bare Co(0001), Br atom (bonded to Hf, and to 3 Co of the surface; one of 2 alike) of intact adsorbed HfBr4, coverage 1.19 per nm² by r2SCAN+rVV10 -> bond length d(Br-Hf) 2.68 Å, shortest adsorbate–surface Br–Co distance 2.68 Å, longest adsorbate–surface Br–Co bond 2.84 Å, height along the surface normal, measured from the adsorbate-free slab's topmost heavy atom 2.4 Å